Calculated properties

At the r²SCAN, for one domain at 0 K level, La2NSeF (space group P3m1) shows a size of the longitudinal piezoelectric coefficient d along c of 3.2 pC/N.

At the r²SCAN, from the Fermi surface level, Y5Ac4Rh3Au3 (space group R3) shows a mean plasma frequency of 1.56 eV.

At the DFT-r2SCAN level, CaZnBeN2 (space group Fmmm) shows a magnetic moment of 0.0 μB per atom.

According to r²SCAN+rVV10, NiSi5P4 (space group I-4) has a formation energy of -0.2 eV per atom.

At the DFT-r2SCAN level, Heusler Rh2CuSn shows a phonon-limited resistivity at 300 K along the best direction in r2SCAN of 4.76 μΩ cm, a ratio of the highest to the lowest resistivity by direction in r2SCAN of 1, a phonon-limited resistivity at 77 K by Ziman's formula in r2SCAN of 0.81 μΩ cm, a rise of the phonon-limited resistivity with temperature at 300 K in r2SCAN of 0.356 % per K, a Drude lifetime of the electrons at 300 K in r2SCAN of 39.7 fs and a plasma energy in r2SCAN of 5.09 eV.

According to DFT-r2SCAN, Ti3Mo2Ga3H (space group C2/m) has a magnetic moment of 0.0 μB per atom.

According to DFT-r2SCAN, NbSiAs (space group P4/nmm) has a phonon-limited resistivity at 300 K along the best direction in r2SCAN of 37.26 μΩ cm, a ratio of the highest to the lowest resistivity by direction in r2SCAN of 1.38, a phonon-limited resistivity at 77 K by Ziman's formula of 5.26 μΩ cm, a rise of the phonon-limited resistivity with temperature at 300 K in r2SCAN of 0.38 % per K, a Drude lifetime of the electrons at 300 K in r2SCAN of 26.0 fs and a plasma energy in r2SCAN of 2.14 eV.

At the r²SCAN+rVV10 level, Li4Sr3Ge2As2 (space group Immm) shows a density of 3.99 g/cm³, an energy above competing phases of 42 meV/atom and a cohesive energy of 3.28 eV/atom.

At the DFT-r2SCAN level, PtGeS (space group Pca21) (temperature: 300) shows a lattice thermal conductivity in its best direction at 300 K by the Boltzmann equation in r2SCAN of 25.57 W/(m K), a mean lattice thermal conductivity with one isotope of each element at 300 K by the Boltzmann equation in r2SCAN of 23.61 W/(m K), a share of the heat-carrying phonons' scattering that is by four-phonon collisions at 300 K by the Boltzmann equation in r2SCAN of 3 % and a free path beyond which half of the heat is carried at 300 K by the Boltzmann equation in r2SCAN of 143.8 nm.

At the r²SCAN+rVV10 level, BaBe2Cl6 (space group P1) shows a calculated band gap of 5.4 eV.

At the DFT-r2SCAN level, HfSnO3 (space group R3m) shows a volume of 14 Å³ per atom.

According to r²SCAN+rVV10, MnSbO4 (space group I41md) has a density of 6.10 g/cm³, an energy above competing phases of -10 meV/atom and a cohesive energy of 4.79 eV/atom.

According to DFT-r2SCAN, 2H-LiNbS2 (space group P63/mmc) has a magnetic moment of 0.0 μB per atom.

At the r²SCAN+rVV10 level, ZrRe (space group Pm-3m) shows a calculated band gap of 0.0 eV.

According to PET-OMAD, anharmonic (SCPH), at 300 K (on a structure that the potential relaxed and DFT didn't), CsScO2 (space group Fd-3m) (temperature: 300) has a volume at 300 K by SCPH in a learned potential of 21.88 Å³ per atom.

At the r²SCAN+rVV10 level, AgAuS (space group Pbcm) shows a formation energy of -0.1 eV per atom.

According to r²SCAN+rVV10, orthorhombic BaCl2 (space group Pnma) has a calculated band gap of 5.5 eV.

According to r²SCAN+rVV10, CsCuMgTe2 (space group Cccm) has a magnetic moment of 0.0 μB per atom.

According to r²SCAN+rVV10, KSrAs (space group P4/nmm) has a magnetic moment of 0.0 μB per atom.

At the HSE06+D3 level, Zn3Se2Br2 (space group Pmc21) shows a formation energy of -0.9 eV per atom.

At the DFT-r2SCAN level, Li2IrH2 (space group I4/mmm) shows a volume of 9 Å³ per atom.

According to DFT-r2SCAN, RbNbMoO6 (space group P41) has a magnetic moment of 0.0 μB per atom.

According to DFT-r2SCAN, CoBe2As (space group P4/nmm) (remark: the magnetic order is undecided) has a largest atomic moment of 0.42 μB, a magnetisation of 0.00 T, a size of the spin polarisation at Fermi level of 0.0 % and a lead of parallel spins over the best other order of -2 meV per magnetic atom.

According to DFT-r2SCAN, YCoH3 (space group Pm-3m) has a density of 5.87 g/cm³, an energy above competing phases of 135 meV/atom, a cohesive energy of 3.61 eV/atom and a states at Fermi level of 0.32 per eV per atom.

According to r²SCAN+rVV10, Al2SnS4 (space group I4) has a density of 3.12 g/cm³, an energy above competing phases of 46 meV/atom and a cohesive energy of 4.33 eV/atom.

At the r²SCAN+rVV10 level, Tl2BaBr4 (space group Pmmn) (remark: or more) shows an electron mass in the heaviest direction of 50 mₑ and a hole mass in the heaviest direction of 50 mₑ.

According to DD-r²SCANH, K3BP2 (space group Immm) has an excess of the least direct gap over the band gap by DD-r2SCANH of 0.30 eV.

At the r²SCAN+D4 level, GeIBr (space group Pmmn) shows a volume of 34 Å³ per atom.

According to r²SCAN's bands with HSE06's correction to the gap (with spin-orbit coupling), Li3TlTiSe4 (space group P-43m) (temperature: 600, doping: 21) has a calculated band gap with spin-orbit coupling, negative for an overlap of 3.00 eV.

At the DFT-r2SCAN level, Mg2Zn3Al (space group P63/mmc) shows a formation energy of -0.1 eV per atom.

At the DFT-r2SCAN level, Ba2YbPt2 (space group Immm) (remark: the magnetic order is undecided) shows a magnetic moment of 0.0 μB per atom.

At the an independent-particle absorption spectrum (r²SCAN+rVV10, shifted to HSE06's gap) level, TeBr2Cl2 (space group I-42m) shows a birefringence at 589 nm of 0.167, a refractive index at 589 nm of 2.35 and a calculated height of the onset of absorption above the band gap of 0.01 eV.